Simulation summary

## GaAlS3 (2 0 1) surface (space group Cc, monoclinic)
DFT (r2SCAN) results
E_surf: 0.52 J/m^2

## Ga3(SeO4)2F5 (space group C2/c, monoclinic)
hybrid DFT (HSE06) results
average volume per atom: 13.0 Å3/atom

## SrPbMnUO6 (space group Pc, monoclinic), temperature: 300
Boltzmann equation in PET-OMat, on a structure that the potential relaxed and DFT didn't results
wave-like tunneling fraction of κL at 300 K from the Boltzmann transport equation with a machine learning potential: 47.52 %
Γ_4ph/Γ_total of heat-carrying modes (300 K, BTE, ML potential): 12.7 %
cutoff MFP giving half of the total lattice thermal conductivity at 300 K by the BTE with a machine-learned force field: 1.2 nm
BTE-calculated a-axis lattice thermal conductivity κL at T = 300 K using a machine learning potential (MLP): 0.96 W/(m K)
b-axis lattice thermal conductivity at 300 K (machine-learned interatomic potential, phonon BTE): 1.07 W/(m K)
phonon thermal conductivity along the c axis at 300 K from the BTE with an ML potential: 1.06 W/(m K)

## BaCd2Sb2 (space group P63/mmc)
DFT (r2SCAN) results
average volume per atom: 32.9 Å3/atom

## Al2SiO5 (space group I41/amd), (001) surface
DFT (r2SCAN) results
E_surf: 1.52 J/m^2

## MgZrH4 (space group R-3m)
phonons alone in r2SCAN, at 300 K results
conduction-electron mean free path at 300 K calculated with r2SCAN plus any correction for spin-orbit interaction: 11.0 nm
r2SCAN electron-phonon resistivity at 300 K, SOC-corrected where applicable: 19.74 μΩ cm

## Se8S (space group P2/c), (001) surface
r2SCAN+rVV10 results
E_surf: 0.16 J/m^2

## Zn2Pt2SnO8 (space group Pnnm, orthorhombic)
HSEsol results
average volume per atom: 11.0 Å3/atom

## Hf2Ni2AlAs (space group I-42d, tetragonal)
DFT (r2SCAN) results
magnetization M: 0.00 Bohr magnetons per atom

## Li7V2O6F3 (space group C2/m, monoclinic)
r2SCAN+U results
average volume per atom: 8.4 Å3/atom

## GaZr3N2 (space group P63/mmc)
DFT (r2SCAN) results
ρ_calc: 6.99 g/cc
signed distance to the hull of all other phases (positive above): 65 meV/atom
energy of cohesion: 6.39 eV/atom
N(EF): 0.46 per eV per atom

## FeNi3 (space group P6_3/mmc, hexagonal)
DFT (r2SCAN) results
calculated bandgap: 0.00 eV